DFT results

According to r²SCAN+rVV10, Cs$_2$SrPaSe$_4$ (P2/m, No. 10) has an energy above hull (E$_{hull}$) of 0.0 meV atom⁻¹, an atomization energy per atom of 4.48 eV/atom, a ρ of 5.35 g cm⁻³ and a formation energy with SOC of -1.830 eV/atom.